Simulation summary

Within RPBE ΔSCF on r²SCAN+rVV10 geometries, an N atom (bonded to 2 C and Hf, and to Ni of the surface) of intact adsorbed HfCp(NMe2)3 on bare NiSi(010), in the setting Pnma, whose b is the shortest axis (coverage 0.44 per nm²) (remark: its lab check passed, but had no case like this; the thin slab distorts; the surface is metastable, as it has a lower form) is found to have a core-level N 1s binding energy (from the Fermi level, calibrated to one measured line) of 398.88 eV.
Within r2SCAN, sulfur replacing silicon at the Shockley partial of 90° character in silicon [Fd3̄m] (Burgers vector 1/6⟨112⟩, line along ⟨110⟩, glide plane (111), core structure: glide set, with the single-period reconstruction, one defect per 15.4 Å of line) is found to have a distance from S to its nearest atom (at the core, charge 0) of 2.29 Å, a Löwdin charge of S (at the core, charge 0) of -0.10 e, a distance of its best site from the core's centre (charge 0) of 1.4 Å and an excess Voronoi volume of its best site in the clean core (charge 0) of 0.0 %.
MoI₄* → MoI₃* + I* on H-precovered, Si-terminated tetragonal MoSi₂(112) (7.3 H/nm²) (simulation cell of 1.24 nm² in the surface plane) was studied in RPBE//rev-vdW-DF2 (remark: the surface itself rearranges; the layer rearranges into a higher form than its reference, and a lower one may exist), where its energy of the transition state relative to the gas-phase reactant equals 0.21 eV.
Within HSE06 on r²SCAN geometries, a Ga atom (bonded to 5 O; 3.79 Å from the defect) at an O vacancy (charge +2; the missing O was bonded to 4 In; nearest metals In at 2.2 Å, In at 2.4 Å, In at 2.5 Å, In at 2.5 Å and In at 3.0 Å) in amorphous In-Ga-Zn oxide (In:Ga:Zn = 3:2:1) (remark: such values missed their lab check; a learned potential made the glass) is found to have a quadrupole coupling C_Q of ⁷¹Ga of -16.6 MHz.
Cu on B's site in BN [F-43m] (charge +1, spin 3/2, about Td symmetry, nucleus: Cu with 4 N at 1.80 Å, part of the defect and with the most spin) was studied in PBEsol on HSE06 geometries (remark: not checked against measurements), where its quadrupole coupling eQVzz/h of ⁶³Cu equals 0.00 MHz.
Within HSE06, a Ga vacancy near the interface of Al2SiO5 on GaN(0001) (3.5 Å into the GaN from interface 1, the Ga face, (0001), of GaN against Al2SiO5, at a site bonded to 4 N) (remark: one site in one model; the defect moves or rebonds away from this site) is found to have a net spin moment (charge state +2) of 1 μB, a shortest distance across the vacancy, N-N (charge state +2) of 1.45 Å and a largest Hirshfeld spin of one atom, on N (charge state +2) of 0.61 μB.
ZrO₂ in the tetragonal P42/nmc structure with 1.56% N and 1.56% Cl on the anion sublattice (fully relaxed Zr₃₂O₆₂NCl supercell) was studied in LDA (remark: the same calculation in r2SCAN+rVV10 missed its lab check), where its energy relative to the polar Pca21 phase equals 30.5 meV per formula unit.
Within r²SCAN ΔSCF, a nearest-neighbor Si_Hf–Liᵢ pair in m-hafnium oxide (charge -1, atom: Si with 3 O at 1.71 to 1.77 Å and 1 Li at 2.21 Å, part of the defect) (remark: such values missed their lab check; the frozen core may make Si's shifts 10 to 20% too large) is found to have a core-level Si 2p binding-energy shift (relative to Si on Hf's site at charge 0) of -3.25 eV, an initial-state part of the Si 2p shift (relative to Si on Hf's site at charge 0) of -3.08 eV and a final-state (screening) part of the Si 2p shift (relative to Si on Hf's site at charge 0) of -0.17 eV.
a free-standing (112) film of 8 cation layers cut from tetragonal (P42/nmc) Hf0.5Zr0.5O2 (indexed on a 3.6 × 3.6 × 5.2 Å cell, Hf and Zr in alternate planes, with 5 H2O taken up on each face per 37 Å² cell) was studied in one-shot HSE06 on r²SCAN+rVV10 orbitals and geometries (remark: the same calculation in r2SCAN+rVV10 missed its lab check; it may have no barrier to the lower form; rough, as the bare film leaves this phase; only metastable), where its energy change from the bare film (per H2O taken up, negative if favorable) equals -0.896 eV.
Within RPBE//rev-vdW-DF2, the reaction Rh(acac)(cod)* → Rh(acac)* + cod* on Rh(211) precovered with 7.9 O per nm² (1.78 nm² cell, acac: acetylacetonate, cod: 1,5-cyclooctadiene) (remark: the surface itself rearranges; DFT didn't follow the whole path; the reactant is unbound in this method, so this means little) is found to have an activation barrier from the adsorbed reactant of 1.46 eV.
AlF₃/RuAl(110) with mixed Al/Ru termination was studied in RPBE//rev-vdW-DF2 (remark: the same calculation in rev-vdW-DF2 missed its lab check), where its adsorption energy (negative if bound) equals -0.97 eV and its formation energy (against Al(s), HF(g) and H2(g)) equals -4.48 eV.
adsorbed cyclo-C(CH₃)(SiH₂)CHCHCHCH on the Si-terminated (210) surface of HfSi (indexed with b < c < a) was studied in rev-vdW-DF2 (remark: this method missed its lab check), where its formation energy (against CH4(g), SiH4(g) and H2(g)) equals 4.93 eV.
Vacancy-assisted sodium migration in nickel disilicide [Fm3̄m] (substitutional on the Si site, paired with V_Si) was studied in r2SCAN (remark: this method missed its lab check), where its activation energy of diffusion at a fixed vacancy concentration equals 1.42 eV.
W substituting for Ni at the coincidence interface of NiAl(110) with N-terminated wurtzite AlN(0001̄) (one impurity atom per 0.93 nm², near-coincidence match of 8:11 surface cells, in-plane rotation 12.4°, misfit accommodated by straining AlN 3.7% and -2.7%) was studied in PBEsol (remark: the same calculation in r2SCAN missed its lab check; an idealized interface, with no sites tried inside the AlN; the conductor would break within itself first), where its Rice-Wang change in the work of separation per solute atom (negative if embrittling) (solute on the NiAl fracture surface) equals -0.46 eV.
Within r2SCAN, an O atom (bonded to 1 In, 1 Ga and 2 Zn; 3.96 Å from the defect) at interstitial H (charge -1; as a hydroxyl; nearest metals Ga at 2.6 Å, Ga at 2.7 Å, In at 2.9 Å, Ga at 3.0 Å and Ga at 3.4 Å) in amorphous form of InGaZnO₄ (remark: such values missed their lab check; a learned potential made the glass; metals trap two of the electrons, and in HSE06 such forms are almost never as stable as charge +1; includes a lasting rearrangement of the glass) is found to have a quadrupole coupling C_Q of ¹⁷O of 3.79 MHz and a field-gradient asymmetry η of 0.89.
Within PBEsol ΔSCF on r²SCAN geometries, a nearest-neighbor Mg_Si–V_C pair in 4H-silicon carbide [P6₃mc] (4H polytype, charge -2, on the C site with 4 Si at 1.88 to 1.90 Å and the Si site with 4 C at 1.88 to 1.89 Å, atom: Mg with 3 C at 2.10 to 2.16 Å, part of the defect) (remark: such values missed their lab check, which had only other elements; the frozen core may make Mg's shifts 10 to 20% too large) is found to have a core-level Mg 2p binding-energy shift (relative to Mg on Si's site at charge -2) of 0.85 eV.
Sb on Si's site near the interface of SiO2 on the polar faces of 4H-SiC (1.3 Å into the 4H-SiC from interface 2, the C face, (000-1), of 4H-SiC against SiO2, at a site bonded to 4 C) was studied in HISS (remark: one site in one model; one charge is only metastable; the same calculation in HSE06 missed its lab check), where its transition level above valence band of 4H-SiC (+1/0) equals 4.13 eV.
Within r²SCAN molecular dynamics, a struck N lattice atom in disilicon dinitride oxide (sinoite structure, axes c < b < a, PKA bonded to 3 Si, 200-atom supercell, 0 K, recoil about 3° off [010] and 26° from the nearest bond direction, impact parameter 0.6 Å to the N atom 2.8 Å ahead) is found to have a farthest excursion of the struck atom (after a recoil of 29.7 eV) of 3.54 Å.
a perovskite SrZrO₃ supercell of 8 formula units with 1 Zr replaced by Mg and 1 O removed (stress-free P1 cell, most stable ordering found, pseudocubic frame with a ≤ b ≤ c, single-domain state at 0 K, strain held fixed) was studied in PBEsol (remark: the same calculation in r2SCAN+rVV10 missed its lab check; the cell is polar, so this may be a frozen ferroelectric's response), where its lowest principal static permittivity equals 26.1, its middle principal static permittivity equals 30.4 and its highest principal static permittivity equals 36.0.
Within ωB97X-D3(BJ), the gas-phase abstraction Cu(hfac)(cod) + H → Cu(cyclo[CH2CH2CHCHCH2CHCHCH])(hfac) + H2 (cod: 1,5-cyclooctadiene, hfac: hexafluoroacetylacetonate) is found to have a C-H distance (reacting bond in the first reactant) of 1.10 Å, a C-H Mayer bond order (reacting bond in the first reactant) of 0.95, a Hirshfeld charge on the Cu in the first reactant of 0.42 e and a Hirshfeld charge on the C at the reaction site in the first reactant of -0.07 e.
Pt on Re's site in Re [P63/mmc] was studied in PBEsol on r²SCAN geometries (remark: not checked against measurements), where its solution energy (against bulk Pt) equals -0.72 eV.
MoO₂Cl₂* dissociation to MoOCl₂* + O* over Si-precovered, Si-terminated Mo₃Si(110) (8.9 adatoms/nm²) (simulation cell of 1.35 nm² in the surface plane) was studied in rev-vdW-DF2 (remark: this method missed its lab check on clean surfaces' barriers), where its energy of the transition state relative to the gas-phase reactant equals -2.11 eV and its energy of the transition state less that on the clean surface, both relative to the gas equals 0.14 eV.
Within RPBE//rev-vdW-DF2, the reaction H2O* + I* → HI* + OH* on Si/Ti-terminated Ti5Si3(0001) (remark: not checked against measurements; the program warned about an electronic state) is found to have a reaction energy (each species adsorbed separately) of 0.88 eV.
Within binary-encounter-Bethe (BEB) theory on G0W0 levels//ωB97X-D3(BJ), gaseous InCl(NEt2) (name: chloro(diethylamido)indium) (remark: this method missed its lab check) is found to have a peak total electron-impact ionization cross section of 22.5 Å².
Within r²SCAN ΔSCF on r²SCAN+rVV10 geometries, a C atom (bonded to O, and to 2 N of the surface) of intact adsorbed CO on clean β-Si₃N₄(101̄0) slab (adsorbed at a surface density of 0.76 × 10¹⁴ per cm²) (remark: its lab check passed, but had no case like this; a bond of the surface opens; less sure, as electrons probably drifted into a level that the hole pulls down) is found to have a core-level C 1s binding energy (from the vacuum level of the adsorbate-free surface, calibrated to one measured line) of 293.73 eV.
Within rev-vdW-DF2, the band of the Mo-Cl stretch of Cl bonded to Mo and Ru (one mode per cell) at the reacting site after the step MoO2Cl2 → MoO2Cl* + Cl* on Ru(0001), with a quarter layer of O in hcp hollows (2×2) (1.0 nm² cell) (remark: the product may have lower forms) is found to have a mean length of the stretching bonds of 2.385 Å.
Within r2SCAN, a free-standing 0.76 nm diameter [100] nanowire of ScAl [Pm-3m] (8 atoms per repeat, as Al4Sc4, 300 K, current along the wire) (remark: not checked against measurements; magnetic here, unlike the bulk, perhaps spuriously; a lower magnetic state may have been missed) is found to have a ballistic conductance of 2.36 G₀, a ballistic conductance per cross-sectional area of 0.403 ×10¹⁵ S/m², a ratio to the bulk's ballistic conductance per area of 1.06, a ratio to the bulk's conductivity (at the same constant relaxation time) of 0.743 and a share of the ballistic conductance in the majority spin channel of 58 %.
Within r²SCAN on HSE06 geometries, a nearest-neighbor Ga_Al–Zr_Al pair in aluminum nitride (charge 0, spin 1/2, about Cs symmetry, nucleus: Ga with 4 N at 1.92 to 1.96 Å, part of the defect, 3.32 Å from the atom with the most spin) is found to have a quadrupole coupling eQVzz/h of ⁶⁹Ga of -8.30 MHz and a net spin on the atom (in its Voronoi cell) of 0.015 electrons.
Within PBE0-D3(BJ)//ωB97X-D3(BJ), the exchange reaction WO₂Cl₂(g) + SiH₂Cl₂(g) → WH(O)₂Cl(g) + SiHCl₃(g) (remark: not checked against measurements) is found to have a reaction enthalpy at 298 K of 36.2 kJ/mol.
CH₃OH* → CH₃O* + H* on acac-precovered Ir(211) (1.6 acac/nm²) (1.82 nm² cell, acac: acetylacetonate) was studied in optB88-vdW//rev-vdW-DF2 (remark: the same calculation in rev-vdW-DF2 missed its lab check on clean surfaces' barriers; the layer has a lower arrangement that the search missed; the barrier may be too high, as the path starts above the reactants' lowest state; the search may have missed a lower arrangement of the layer; any barrier to entering the layer is left out), where its energy of the transition state relative to the gas-phase reactant equals -0.22 eV.
Within HSE06, Hf on Si's site next to N on O's site in alpha-quartz SiO2 [P3221] (charge +1, spin 1, about C1 symmetry, nucleus: O with 1 Si at 1.61 Å and 1 Hf at 1.91 Å, 2.78 Å from the atom with the most spin) is found to have a net p spin on the atom (in its PAW sphere) of 0.019 electrons.
A Zn atom (bonded to 5 O; 3.63 Å from the defect) at an O vacancy holding one H (charge -1; as H on metal; the missing O was bonded to 1 In and 3 Zn; nearest metals Zn at 2.0 Å, Zn at 2.2 Å, In at 2.2 Å, Zn at 2.4 Å and Zn at 3.2 Å) in amorphous In-Ga-Zn-O (In:Ga:Zn = 2:1:3) was studied in r2SCAN (remark: not checked against measurements; a learned potential made the glass; it may ionize in a larger cell; metals trap two of the electrons, and in HSE06 such forms are almost never as stable as charge +1; without the cell's charged background, about 0.2 eV higher per unit of positive charge; with the core hole its sign may differ), where its initial-state Zn 1s binding-energy shift (relative to its element's mean in the defect-free film) equals -0.42 eV and its initial-state Zn 1s binding-energy shift (relative to the same atom without the defect) equals 0.09 eV.